DFT results

compound  symmetry  functional  calculated bandgap [eV]
hexagonal Zr-Al-Sn compound Zr$_5$AlSn$_3$  P6$_3$/mcm, #193  DFT (PBE)  0.0